an N dangling bond (backed by two Si) near the interface of Si2N2O on Si(001) (4.7 Å into the amorphous Si2N2O from interface 2, total charge 0, reaction: N• + H2 → N-H + H) was studied in HISS (remark: one path at one site in one model; the released atom ends up bonded, not free; r2SCAN's zero-point terms may not suit the hybrids; not checked against measurements), where its energy at the top of the minimum-energy path relative to the unreacted neutral dangling bond and isolated H<sub>2</sub> equals 0.76 eV.